{"compound": "In2GaAlP4", "space_group": "Amm2", "system": "S incorporated on the P sublattice (S_P) (next to 2 Ga and 2 In), 1 in every 24 substituted", "method": "DFT-PBEsol", "remark": "doubtful", "substitution energy [eV]": 0.18}
{"compound": "rock-salt HfN", "system": "Ag incorporated on the Hf sublattice (Ag_Hf), 1 in every 27 substituted", "method": "DFT-HSE06", "substitution energy [eV]": 4.40}
{"compound": "ScOF", "space_group": "Pnma", "system": "N incorporated on the O sublattice (N_O), 1 in every 16 substituted", "method": "AM05", "remark": "doubtful: it includes the strain energy of another functional's geometry", "substitution energy [eV]": 5.82}
{"compound": "In3GaSe3S", "system": "Pb substituting for Ga in a sheet, 1 in 4", "method": "DFT (LDA)", "remark": "doubtful: it includes the strain energy of another functional's geometry", "substitution energy [eV]": 1.33}
{"compound": "stannite-type Cu2ZnSnS4", "system": "Mn incorporated on the Cu sublattice (Mn_Cu), 1 in every 8 substituted", "method": "DFT (LDA)", "remark": "doubtful: it includes the strain energy of another functional's geometry", "substitution energy [eV]": 0.75}
{"compound": "Ru2NiAg", "space_group": "Cmmm", "system": "Cu incorporated on the Ag sublattice (Cu_Ag), 1 in every 9 substituted", "method": "MS-PBEl", "remark": "doubtful: it includes the strain energy of another functional's geometry", "substitution energy [eV]": -1.00}
{"compound": "Mg2Cu3P", "space_group": "P63/mmc", "system": "Au incorporated on the Mg sublattice (Au_Mg), 1 in every 12 substituted", "method": "DFT-r2SCAN", "substitution energy [eV]": 0.11}
{"compound": "Al2TiO5", "space_group": "Cmc21", "system": "Si substituting for Al (site 1 of 2), 1 in 12", "method": "DFT-r2SCAN", "substitution energy [eV]": 2.15}